Formula	Space group	lab value	Method	Result
HgZnS2	P-4m2	-	DFT (PBEsol)	density 6.187 g/cm³; mean distance to the nearest neighbour 2.387 Å; mean distance from Hg to its 4 nearest neighbours 2.534 Å; mean distance from Zn to its 4 nearest neighbours 2.338 Å
Al2PSb	R3m	-	DFT (PBE)	density 3.402 g/cm³; mean distance to the nearest neighbour 2.468 Å; mean distance from P to its 4 nearest neighbours 2.462 Å
Pb2KCsBr6	Amm2	-	DFT (PBEsol)	density 4.615 g/cm³; mean distance to the nearest neighbour 3.084 Å; lattice constant a 5.898 Å; lattice constant b 11.39 Å; lattice constant c 11.42 Å; mean distance from Cs to its 8 nearest neighbours 3.818 Å
Be9Mg2Ga	P-62m	-	DFT (PBEsol)	density 2.490 g/cm³; mean distance to the nearest neighbour 2.293 Å; lattice constant a 4.350 Å; lattice constant c 8.118 Å; mean distance from Mg to its 12 nearest neighbours 2.644 Å; mean distance from Ga to its 12 nearest neighbours 2.628 Å
Si3C2Sn	Cmc21	-	DFT (PBEsol)	density 4.537 g/cm³; mean distance to the nearest neighbour 2.011 Å; lattice constant a 3.097 Å; lattice constant b 18.34 Å; lattice constant c 5.848 Å; mean distance from Sn to its 4 nearest neighbours 2.603 Å
WMoPb2O8	I-4	PbMo0.5W0.5O4 (alloy, tungstenian wulfenite (chillagite), I41/a): density 7.5 g/cm³ (single crystal, natural mineral, specific gravity, W:Mo about 1:1)	DFT (PBE)	density 7.280 g/cm³; mean distance to the nearest neighbour 1.937 Å; lattice constant a 5.524 Å; lattice constant c 12.29 Å; mean distance from W to its 4 nearest neighbours 1.799 Å; mean distance from Mo to its 4 nearest neighbours 1.787 Å
Ga8Te4SeS3	P3m1	-	PBE+D3(BJ)	density 4.955 g/cm³; mean distance to the nearest neighbour 2.484 Å; lattice constant a 3.872 Å; lattice constant c 32.09 Å; mean distance from Se to its 3 nearest neighbours 2.506 Å; mean distance from S to its 3 nearest neighbours 2.429 Å
ZrO2	P42/nmc	density 5.86 g/cm³ (tetragonal)	DFT (PBE)	density 5.908 g/cm³; mean distance to the nearest neighbour 2.077 Å; mean distance from Zr to its 4 nearest neighbours 2.077 Å